Computed values

bilayer of α-In2Se3-type Ga2Se3 (fourfold side down) on α-In2Se3-type Ga2Se3 (fourfold side up) sliding from AcBbA BcCaB to AcBbA CaAbC stacking, stacking notation starts at the bottom, capitals mark anions / r2SCAN+rVV10 (remark: not checked against measurements) / 2D elastic coefficient C12 for an individual layer: 38.6 N/m